Within LDA, a 2D sheet of orthorhombic GeS [Pnma, orthorhombic] (3-layer stack) (remark: doubtful) is found to have a hole effective mass m_h* harmonically averaged over directions of 2.031 m_0.

Within PBEsol, a (11-20)-oriented AlBAs2 surface [R3m, rhombohedral] (7.4-Å-thick slab) is found to have a theoretical minimum direct band gap of 0.953 eV.